Simulation summary

rev-vdW-DF2 run on CH3CNC(CH2)CH2 on Al-terminated θ-CuAl2(001) finished: d(C_ads–Al_surf), shortest = 2.00 Å, d(N_ads–Al_surf), shortest = 1.93 Å, longest C-C bond length in the adsorbate = 1.53 Å, maximum C–N bond distance in the adsorbate = 1.49 Å